Q: What does HISS give for a (11-20) slab of Mg5SrP4 [No. 164] (film thickness 4.2 Å)?
A: The electron affinity (EA) is 2.63 eV.

Task: estimate the HSE03 result for a (100) slab of In5Cl3I2 [No. 12] (film thickness 19.0 Å).
Answer: electron affinity (EA) 3.30 eV

Q: What does HSE give for a (11-20) film of RbRuF6 (about 8 Å thick, with Br for the outermost F)?
A: The electron affinity (EA) is 5.85 eV.

Q: What does r²SCAN give for a two-dimensional crystal of HfSSe [No. 12] (5-layer-thick film)?
A: The electron affinity (EA) is 5.14 eV.